Crystal	Space group	Case	Functional	Remark	Result
rhombohedral Bi	-	-1% biaxial strain in the (10-10) plane	r2SCAN meta-GGA	-	near-Fermi-level density of states (DOS, window half-width ≈ 0.2 eV) 0.071 states/eV per atom; energy relative to the unstrained structure 1.087 meV atom⁻¹; mean in-plane normal stress in the tension-positive convention -0.487 GPa
Hf2SnSe4Te2	C2/m	-	rev-vdW-DF2	-	calculated energy band gap 0.00 eV
PtNi4	I4/mmm	-	SevenNet-l3i5 (machine-learned potential)	-	bulk elastic modulus 231 GPa
SnSTe	Pm	Pm order with 43% unlike pairs	r2SCAN+rVV10	-	ΔHf -0.30 eV/atom
In3AlNSb3	P3m1	on the lattice of In3AlNAs3	LAK	-	calculated energy band gap 0.00 eV
TiSeSN3Cl2	P-1	-	r2SCAN+rVV10	doubtful: two programs disagree under rev-vdW-DF2	b-axis lattice constant 6.957 angstrom
LaRhGa	P-62m	-	MACE-MPA-0 (machine-learned potential)	-	bulk elastic modulus 83 GPa
NiPtAl12	P-1	-	r2SCAN meta-GGA	-	near-Fermi-level density of states (DOS, window half-width ≈ 0.4 eV) 0.326 states/eV per atom
TaPd6Al	P4/mmm	-	DFT (PBEsol)	-	atomic volume 14.6 Å³ per atom
Pd5Ag2Cu2Sn3	Imm2	-	r2SCAN meta-GGA	-	longest Ag–neighbour distance in the first coordination sphere 3.152 angstrom
Ti4TaAl5	P4/mmm	-	MACE-MPA-0 (machine-learned potential)	-	atomic volume 16.3 Å³ per atom
V5In	Cmmm	-	r2SCAN meta-GGA	-	bulk elastic modulus 169 GPa
Sr2PtLi	R3m	-	HSE06 hybrid DFT	-	ΔHf -0.52 eV/atom
Zr3O	R-3c	+0.75% uniaxial strain along [11-20]	r2SCAN meta-GGA	-	calculated energy band gap 0.00 eV
HgMgSeTe	R3m	-	PET-OMat-S (machine-learned potential)	without LO-TO splitting	top zone-centre optical mode 274 1/cm
Cu2TiSe2Te	Imm2	+3% biaxial strain in the (001) plane, other dimensions held	DFT (PBEsol)	doubtful: the gap is so narrow that the bands may be inverted	directionally averaged hole effective mass (harmonic mean) 0.542 mₑ
TiIr	Pm-3m	-	DFT (PBEsol)	-	near-Fermi-level density of states (DOS, window half-width ≈ 0.2 eV) 1.530 states/eV per atom; average band velocity magnitude at EF 3.477 10⁵ m/s
Mg2ScN	R-3m	-	DFT-LDA	-	calculated energy band gap 0.00 eV
Zn6SSe2Te3	Pm	-3% biaxial strain in the (001) plane	DFT (PBEsol)	-	calculated lowest direct bandgap 0.840 eV
Pd6AuLi	P4/mmm	-	PBEsol+DMFT	-	maximum long-time d-shell magnetic moment in the paramagnetic phase 0.121 Bohr magnetons; largest equal-time local magnetic moment of any d shell 0.692 Bohr magnetons; quasiparticle mass renormalization 1.181
AgAuCl4	C2/m	+4.5% uniaxial strain along [001]	evGW0@r2SCAN	-	calculated energy band gap 3.14 eV
C3H3BrN2O3	P21/m	+0.5% biaxial strain in the (100) plane	r2SCAN+D3(BJ)	-	CBM effective mass 4.54 mₑ
FeCoPd4Ni10	C2/m	+0.5% uniaxial strain along [010]	HSE06 hybrid DFT	-	near-Fermi-level density of states (DOS, window half-width ≈ 0.4 eV) 0.323 states/eV per atom; near-EF spin polarization -34.67 %; maximum local spin moment 3.404 Bohr magnetons
Cs2ScI5	P4/mmm	-	HSE06 hybrid DFT	doubtful	CBM effective mass 2.33 mₑ